pristine RuAl (110) facet, C atom (in C4H10AlO; bonded to H, O and 2 C) of reacted AlMe2(OiPr) (split into C4H10AlO (on Al and Ru) and CH3 (on Ru)), coverage 1.00 per nm² by r2SCAN ΔSCF on r2SCAN+rVV10 geometries (remark: its lab check passed, but had no case like this; other products may be lower) → BE(C 1s) relative to the Fermi edge with single-line experimental calibration 286.65 eV
bare TiN(100), C atom (bonded to 2 H and 2 C; 2.9 Å above the adsorbate-free surface's top heavy atom) of intact adsorbed butanal, coverage 0.86 per nm² by PBEsol ΔSCF on r2SCAN+rVV10 geometries (remark: its lab check passed, but had no case like this; the hole is probably overscreened in this small cell) → BE(C 1s) relative to the Fermi edge with single-line experimental calibration 285.44 eV